{"compound": "ZrTiSbAs", "space_group": "P63mc", "method": "DFT-r2SCAN", "absorptive part of the interband relative permittivity at 3 eV": 16, "absorptive part of the interband relative permittivity at 5 eV": 9.7}
{"compound": "LaGaSn", "space_group": "Cc", "method": "DFT-r2SCAN", "absorptive part of the interband relative permittivity at 0.5 eV": 51, "absorptive part of the interband relative permittivity at 0.75 eV": 47, "absorptive part of the interband relative permittivity at 1 eV": 35, "absorptive part of the interband relative permittivity at 1.25 eV": 29, "absorptive part of the interband relative permittivity at 1.5 eV": 21, "absorptive part of the interband relative permittivity at 2 eV": 21}
{"compound": "Sc3NbN4", "space_group": "Cmmm", "method": "DFT-r2SCAN", "absorptive part of the interband relative permittivity at 0.5 eV": 9.8, "absorptive part of the interband relative permittivity at 0.75 eV": 2.0, "absorptive part of the interband relative permittivity at 1 eV": 1.3, "absorptive part of the interband relative permittivity at 1.25 eV": 3.9, "absorptive part of the interband relative permittivity at 1.5 eV": 11, "absorptive part of the interband relative permittivity at 2 eV": 2.7}
{"compound": "VSiTe", "space_group": "P4/nmm", "method": "r2SCAN+rVV10", "absorptive part of the interband relative permittivity at 0.5 eV": 19, "absorptive part of the interband relative permittivity at 0.75 eV": 8.8, "absorptive part of the interband relative permittivity at 1 eV": 8.8, "absorptive part of the interband relative permittivity at 1.25 eV": 14, "absorptive part of the interband relative permittivity at 1.5 eV": 18, "absorptive part of the interband relative permittivity at 2 eV": 15}
{"compound": "W2Al", "space_group": "P-3m1", "method": "DFT-r2SCAN", "absorptive part of the interband relative permittivity at 0.5 eV": 28, "absorptive part of the interband relative permittivity at 0.75 eV": 17, "absorptive part of the interband relative permittivity at 1 eV": 14, "absorptive part of the interband relative permittivity at 1.25 eV": 15, "absorptive part of the interband relative permittivity at 1.5 eV": 13, "absorptive part of the interband relative permittivity at 2 eV": 17}
{"compound": "InSe", "space_group": "I4/mmm", "method": "DFT-r2SCAN", "absorptive part of the interband relative permittivity at 3 eV": 20, "absorptive part of the interband relative permittivity at 5 eV": 7.5}
{"compound": "ReFeP", "space_group": "Pnma", "method": "DFT-r2SCAN", "absorptive part of the interband relative permittivity at 3 eV": 18, "absorptive part of the interband relative permittivity at 5 eV": 13}
{"compound": "Pd8Bi2Se", "space_group": "Immm", "method": "DFT-r2SCAN", "absorptive part of the interband relative permittivity at 3 eV": 12, "absorptive part of the interband relative permittivity at 5 eV": 6.4}
{"compound": "BaSn2Ge2", "space_group": "I4/mmm", "method": "DFT-r2SCAN", "absorptive part of the interband relative permittivity at 3 eV": 15, "absorptive part of the interband relative permittivity at 5 eV": 5.7}
{"compound": "Ni2GaSi3", "space_group": "C2221", "method": "DFT-r2SCAN", "absorptive part of the interband relative permittivity at 3 eV": 22, "absorptive part of the interband relative permittivity at 5 eV": 14}
{"compound": "AuAs2", "space_group": "Pnnm", "method": "DFT-r2SCAN", "absorptive part of the interband relative permittivity at 3 eV": 17, "absorptive part of the interband relative permittivity at 5 eV": 7.2}
{"compound": "Y3Zr3IrTe2", "space_group": "P-62m", "method": "DFT-r2SCAN", "absorptive part of the interband relative permittivity at 0.5 eV": 56, "absorptive part of the interband relative permittivity at 0.75 eV": 34, "absorptive part of the interband relative permittivity at 1 eV": 33, "absorptive part of the interband relative permittivity at 1.25 eV": 32, "absorptive part of the interband relative permittivity at 1.5 eV": 20, "absorptive part of the interband relative permittivity at 2 eV": 13}
{"compound": "PdInGa2", "space_group": "Cmcm", "method": "DFT-r2SCAN", "absorptive part of the interband relative permittivity at 3 eV": 12, "absorptive part of the interband relative permittivity at 5 eV": 6.2}
{"compound": "MnNi5Si", "space_group": "P4/mmm", "method": "DFT-r2SCAN", "absorptive part of the interband relative permittivity at 0.5 eV": 36, "absorptive part of the interband relative permittivity at 0.75 eV": 29, "absorptive part of the interband relative permittivity at 1 eV": 29, "absorptive part of the interband relative permittivity at 1.25 eV": 32, "absorptive part of the interband relative permittivity at 1.5 eV": 31, "absorptive part of the interband relative permittivity at 2 eV": 30}
{"compound": "Ca3RhZn3", "space_group": "C2/m", "method": "DFT-r2SCAN", "absorptive part of the interband relative permittivity at 3 eV": 6.0, "absorptive part of the interband relative permittivity at 5 eV": 3.2}
{"compound": "ScRu3Ga2", "space_group": "P-3m1", "method": "DFT-r2SCAN", "absorptive part of the interband relative permittivity at 0.5 eV": 121, "absorptive part of the interband relative permittivity at 0.75 eV": 37, "absorptive part of the interband relative permittivity at 1 eV": 20, "absorptive part of the interband relative permittivity at 1.25 eV": 15, "absorptive part of the interband relative permittivity at 1.5 eV": 15, "absorptive part of the interband relative permittivity at 2 eV": 12}
{"compound": "Mg6ZnCrO8", "space_group": "P4/mmm", "method": "r2SCAN+U", "absorptive part of the interband relative permittivity at 0.5 eV": 4.0, "absorptive part of the interband relative permittivity at 0.75 eV": 2.4, "absorptive part of the interband relative permittivity at 1 eV": 1.2, "absorptive part of the interband relative permittivity at 1.25 eV": 0.52, "absorptive part of the interband relative permittivity at 1.5 eV": 0.15, "absorptive part of the interband relative permittivity at 2 eV": 0.21}
{"compound": "YCoGa5", "space_group": "P4/mmm", "method": "DFT-r2SCAN", "absorptive part of the interband relative permittivity at 0.5 eV": 35, "absorptive part of the interband relative permittivity at 0.75 eV": 33, "absorptive part of the interband relative permittivity at 1 eV": 29, "absorptive part of the interband relative permittivity at 1.25 eV": 25, "absorptive part of the interband relative permittivity at 1.5 eV": 24, "absorptive part of the interband relative permittivity at 2 eV": 24}
{"compound": "ScZrPd2", "space_group": "Fm-3m", "method": "DFT-r2SCAN", "absorptive part of the interband relative permittivity at 3 eV": 4.7, "absorptive part of the interband relative permittivity at 5 eV": 14}
{"compound": "Rh2Zn3", "space_group": "P4/m", "method": "DFT-r2SCAN", "absorptive part of the interband relative permittivity at 0.5 eV": 43, "absorptive part of the interband relative permittivity at 0.75 eV": 27, "absorptive part of the interband relative permittivity at 1 eV": 27, "absorptive part of the interband relative permittivity at 1.25 eV": 28, "absorptive part of the interband relative permittivity at 1.5 eV": 25, "absorptive part of the interband relative permittivity at 2 eV": 19}
{"compound": "SmNiSb2", "space_group": "P4/nmm", "method": "DFT-r2SCAN", "absorptive part of the interband relative permittivity at 3 eV": 10, "absorptive part of the interband relative permittivity at 5 eV": 9.1}
{"compound": "CsCu2Se2", "space_group": "I4/mmm", "method": "DFT-r2SCAN", "absorptive part of the interband relative permittivity at 0.5 eV": 14, "absorptive part of the interband relative permittivity at 0.75 eV": 3.2, "absorptive part of the interband relative permittivity at 1 eV": 0.47, "absorptive part of the interband relative permittivity at 1.25 eV": 0.34, "absorptive part of the interband relative permittivity at 1.5 eV": 0.26, "absorptive part of the interband relative permittivity at 2 eV": 1.7}
{"compound": "La2MgPd4Zn3", "space_group": "P-4m2", "method": "DFT-r2SCAN", "absorptive part of the interband relative permittivity at 0.5 eV": 97, "absorptive part of the interband relative permittivity at 0.75 eV": 68, "absorptive part of the interband relative permittivity at 1 eV": 39, "absorptive part of the interband relative permittivity at 1.25 eV": 22, "absorptive part of the interband relative permittivity at 1.5 eV": 18, "absorptive part of the interband relative permittivity at 2 eV": 11}
{"compound": "MgRh3In2", "space_group": "P-3m1", "method": "DFT-r2SCAN", "absorptive part of the interband relative permittivity at 3 eV": 9.7, "absorptive part of the interband relative permittivity at 5 eV": 10}